Simulation summary

The O atom (of those within 4 Å) whose 1s level changes most at an O vacancy (charge +2) in amorphous In-Ga-Zn-O (In:Ga:Zn = 3:1:2) was studied in r2SCAN with a full core hole (remark: such values missed their lab check; a learned potential made the glass; some sites aren't minima in HSE06; some sites include a lasting rearrangement of the glass), where its mean O K-edge centroid energy for O bonded to 2 In, 1 Ga and 1 Zn (6 sites, 528–548 eV window, 1 eV broadening, calibrated against the experimental ZnO peak) equals 538.49 eV, its E_centroid (O K-edge XAS, 528–548 eV, 1 eV broadening, calibrated to expt. ZnO peak, avg. of the 5 sites bonded to 2 In + 2 Zn) equals 538.30 eV, its spectral center of mass of the oxygen K-edge XAS within 528–548 eV, after 1 eV broadening and alignment to the measured ZnO peak, mean over the 3 oxygen sites 3-fold coordinated by indium equals 538.16 eV, its mean O K-edge centroid energy for O bonded to 1 In, 1 Ga and 1 Zn (3 sites, 528–548 eV window, 1 eV broadening, calibrated against the experimental ZnO peak) equals 538.37 eV, its average defect-induced shift in the oxygen K-edge absorption onset over 29 sites, each referenced to the same atom without the defect equals -0.07 eV and its edge-onset shift ΔE in the O K-edge absorption spectrum versus the same atom in the defect-free host, lowest of 29 sites equals -1.44 eV.